Computed values

formula  symmetry  functional  remark  energy of mixing from K3NaMo2O8 and K3NaW2O8 in the P-3m1 structure [meV/atom]
K3NaMoWO8  P3m1  r2SCAN  doubtful: the cell and its end members may not have kept one structure  0.065